Calculated properties

Task: estimate the r2SCAN+rVV10 result for Sn4Sb3Se in No. 65.
Answer: ε2^inter(0.5 eV) 104, ε2^inter(0.75 eV) 72, ε2^inter(1 eV) 33, ε2^inter(1.25 eV) 43, ε2^inter(1.5 eV) 52 and ε2^inter(2 eV) 30

Task: estimate the DFT-r2SCAN result for the Y-Ir-Zn compound Y5IrZn4 in No. 123.
Answer: CIE L* 74, CIE a* 1, CIE 1976 b* coordinate 1 and C* 2